[PBEsol ΔSCF on r²SCAN geometries] zinc-blende GaAs [F-43m], substitutional Cu on the Ga site neighboring an As-on-Ga antisite defect (CuGa–AsGa), charge 0, atom: Cu with 4 As at 2.32 to 2.36 Å, part of the defect (remark: such values missed their lab check, which had only other elements; one k-point can split like atoms by about 0.3 eV): Cu 2p core-level binding energy shift relative to substitutional Cu on the Ga site in charge state -2 = 0.66 eV
[HSE06 ΔSCF on r²SCAN geometries] monoclinic HfO2 [P21/c], S on O's site next to interstitial Cu, charge -1, on the O site with 3 Hf at 2.04 to 2.14 Å, atom: Cu with 3 O at 1.97 to 2.42 Å, 1 S at 2.49 Å and 5 Hf at 2.63 to 2.84 Å, part of the defect (remark: such values missed their lab check, which had only other elements): Cu 2p core-level binding energy shift relative to substitutional Cu on the Hf site in charge state -3 = 2.63 eV